1. orthorhombic ordered Ta₂.₅Nb₀.₅Ir₂PtAl₂Sb (C222, no. 21): HSE06 calculated energy gap 0.7 eV
2. trigonal ordered GaSb₀.₂₅As₀.₇₅ (P3m1, no. 156): HSE06 calculated energy gap 0.3 eV; vs experiment: GaSb0.25As0.75 (alloy, F-43m): band gap 1.08 eV (film, 300 K, photoemission)
3. tetragonal CsLiCN₂ (P4/nmm, no. 129): r2SCAN+rVV10 calculated energy gap 3.5 eV
4. monoclinic LaPI (C2/m, no. 12): HSE06 calculated energy gap 0.6 eV